Calculated properties

GGA-PBEsol run on monoclinic Y3Pt2Zn9 in C2/m (remark: doubtful: it relaxed to a cell whose proportions differ from the given one's by over 8%) finished: density of states within about 0.4 eV of the Fermi level = 0.466 states/eV per atom
PET-OMat-S (machine-learned potential) run on Ti2HgBr4 in C2/m (remark: doubtful: it relaxed to a cell whose proportions differ from the given one's by over 8%) finished: formation energy = -1.1 eV/atom
HSE run on CdZn2S2Se in P63mc, (10-10) surface, 10.3 Å film finished: ionization energy = 6.4 eV
HSE12s run on Ba4SrZn5 in P4/mmm, (110) surface, 8.4 Å film finished: calculated band gap = 0.0 eV
r²SCAN run on trigonal CaLaAl2Si2 in P-3m1 finished: lattice constant a = 4.200 Å, lattice constant c = 8.946 Å
PET-OMat-S (machine-learned potential) run on tetragonal MoPt8 in I4/mmm finished: elastic constant C44 = 104.9 GPa, Poisson's ratio (Hill average) = 0.356, longitudinal speed of sound in a polycrystal = 4.229 km/s, transverse speed of sound in a polycrystal = 2.001 km/s, elastic Debye temperature = 268.7 K
r2SCAN+rVV10 run on cubic Cu3SbSe4 in P-43m, neutral Sb vacancy (VSb), 32-atom cell, from the pure elements finished: formation energy = 2.0 eV
AM05 run on rhombohedral CsRbInBiI6 in R3 (remark: doubtful: it includes the strain energy of another functional's geometry) finished: formation energy = -1.0 eV/atom
LDA run on cubic Mg2NiCu (110) surface in Fm-3m, 6.5 Å film finished: density of states within about 0.2 eV of the Fermi level = 0.479 states/eV per atom
PBEsol+D3(BJ) run on monoclinic Ag2SiTe3 in P21/c finished: calculated widest gap near the Fermi level = 0.421 eV, calculated gap between filled and empty levels = 0.421 eV
r²SCAN run on orthorhombic BaCoGa4 in Pmma, Ni at the Co position (NiCo), 1 in 4 finished: lattice constant a = 7.753 Å, lattice constant b = 4.006 Å, lattice constant c = 7.772 Å, mean distance from the doped site to its 8 nearest neighbours = 2.508 Å, change in volume per atom = 0.207 %
BEEF-vdW run on La2RhSn4 in Amm2, (110) surface, 8.1 Å film (remark: doubtful: it includes the strain energy of another functional's geometry) finished: surface energy = 0.9 J/m2